Computed values

- In<sub>0.25</sub>Al<sub>0.625</sub>Ga<sub>0.125</sub>N–GaN heterointerface, pseudomorphic on GaN(10−10): HSE06 + SOC theoretical band gap E<sub>g</sub> of In<sub>0.25</sub>Al<sub>0.625</sub>Ga<sub>0.125</sub>N 3.35 eV, theoretical band gap E<sub>g</sub> of GaN 3.22 eV
- AlGaSb (Al fraction 0.875)–In<sub>0.6875</sub>Al<sub>0.3125</sub>P<sub>0.5</sub>Sb<sub>0.5</sub> heterointerface, pseudomorphic on InAs(001): HSE06 + SOC theoretical band gap E<sub>g</sub> of Al<sub>0.875</sub>Ga<sub>0.125</sub>Sb 1.36 eV
- In<sub>0.25</sub>Al<sub>0.125</sub>Ga<sub>0.625</sub>N–GaN heterointerface, pseudomorphic on In<sub>0.25</sub>Al<sub>0.125</sub>Ga<sub>0.625</sub>N(0001): HSE06 + SOC theoretical band gap E<sub>g</sub> of In<sub>0.25</sub>Al<sub>0.125</sub>Ga<sub>0.625</sub>N 2.44 eV